Ir [Fm-3m], S trapped at a vacancy, S next to 8 Ir by r²SCAN → minimum S-Ir distance 2.36 angstrom, distance from S to the nearest ideal Ir lattice site (vacant) 0.61 angstrom